compound & space group & case & method & remark & total spin magnetic moment of the cell [Bohr magnetons] & largest single-site spin moment (m_max) [Bohr magnetons] \\
\hline
ordered Hf0.5Ti0.5O2 & #119 & neutral vacant hafnium site, supercell of 30 atoms & optB86b-vdW & - & 4 & 1.015 \\
ordered Si2.5Ge0.5N4 & #9 & boron substituting for silicon (site 2 of 5), substitution level 1/10 & r2SCAN & - & 1 & 0.354 \\
ordered SiAs0.5P0.5 & - & neutral vacant arsenic site (site 3 of 3) in a sheet, supercell of 36 atoms & PBE & doubtful & 0.500 & 0.071 \\
Zn6S2Se3Te & #156 & antimony substituting for selenium (site 1 of 3), substitution level 1/9 & r2SCAN & doubtful: the moment doesn't fit the electron count, so bands are partly filled on this k-mesh & 0.501 & 0.113 \\